Simulation summary

Cs4PtO4 [#87], (001) face, 8.8 Å film
functional: HSE
calculated bandgap energy: 1.11 eV

HfPdSb [#189]
functional: WC
calculated bandgap energy: 0.00 eV